DFT results

Ni(CH2CHCH2)2 on Al/Ni-terminated NiAl(110) with 2.1 preadsorbed CH3CH(CH2)CH3 per nm², 0.94 nm² cell by r²SCAN+rVV10//rev-vdW-DF2 (remark: the same calculation in rev-vdW-DF2 missed its lab check on clean surfaces) => E_ads (negative if bound) -1.31 eV, change in adsorbate binding energy from the clean surface (positive = weakened, negative = strengthened) -0.21 eV